| compound | symmetry | method | mixing energy relative to CdGaBiTe and CdAlBiTe in the R3m structure [meV/atom] |
|---|---|---|---|
| Cd2AlGaBi2Te2 | Pm | r2SCAN meta-GGA | 1.210 |